Calculated properties

V3B2 (space group P4/mbm), (101) facet, 6.6 Å thick film
functional: PBEsol
DOS within ~0.2 eV of EF: 0.623 states/eV per atom